When the (100) surface of RbCl3 (P-1) (16.5 Å film) is calculated with HSE12s, the conduction band minimum below the vacuum level is 4.26 eV. When Ni₂TeSe₃ (C2/m, monoclinic) is calculated with r²SCAN+D3(BJ), the theoretical band gap Eg is 0.00 eV. When the (11-20) surface of Ga2Al2BAs5 (R3m) (7.8 Å film) is calculated with DFT (PBEsol), the theoretical band gap Eg is 0.87 eV. We ran DFT (r2SCAN) on Mn substituting for vanadium (6-fold site) in NbV₂ (P6₃/mmc, hexagonal) (1 out of 24) and found that its substitution energy is -0.30 eV. We ran PET-OMAD-S (machine-learned potential) on Rb2K2Mg4BiSb3 (I4mm) and found that its formation energy from the elements is -0.57 eV per atom. When Hf₂Zr₄S₃ (P-1, triclinic) is calculated with hybrid DFT (HSE06), the theoretical band gap Eg is 0.00 eV. When TaWN (P4/nmm, tetragonal) is calculated with WC, the D(E) averaged from about 0.4 eV below to about 0.4 eV above EF is 0.233 states/eV per atom. When a neutral Au vacancy (next to 10 Au and 2 Ca) in CaAu7 (Fm-3m) (32-atom cell) is calculated with hybrid DFT (HSE06), the D(E) averaged from about 0.4 eV below to about 0.4 eV above EF is 0.287 states/eV per atom. When the (10-10) surface of FrKI2 (R-3m) (9.0 Å film) is calculated with DFT (PBEsol), the conduction band minimum below the vacuum level is 2.49 eV. We ran DFT (r2SCAN) on a neutral vanadium antisite on the Nb site in VTa₃NbC₅ (R3m, rhombohedral) (40-site supercell) and found that its mean outward displacement of first-shell atoms from the defect site is -0.051 Å and its maximum host-atom displacement Δr_max is 0.136 Å. We ran DFT (PBEsol) on a neutral missing Pd atom (site 2 of 3) in Pd₅Cu₃ (Cmmm, orthorhombic) (supercell size: 32 atoms, chemical potential limit: Pd-rich) and found that its defect formation enthalpy ΔHf is 1.48 eV. We ran DFT (PBEsol) on the (001) surface plane of tetragonal scheelite LuNbO₄ (5.4-Å-thick slab) and found that its conduction band minimum below the vacuum level is 3.18 eV. When neutral interstitial H in AgCuO₂ (P6₃/mmc, hexagonal) (32-site supercell) is calculated with DFT (r2SCAN), the maximum site-projected spin moment is 0.984 μB. We ran DFT (PBEsol) on Ga substituting for Y in YAlN₂ (Pna2₁, orthorhombic) (1 out of 8) and found that its substitution energy is 2.31 eV. When the (100) surface plane of VMoN (P4/nmm, tetragonal) (7.2-Å-thick slab) is calculated with vdW-DF2, the theoretical band gap Eg is 0.00 eV. We ran DFT (r2SCAN) on Sc₂RuZn₄ (P4/nmm, tetragonal) and found that its cell length a is 6.740 Å and its cell length c is 4.928 Å.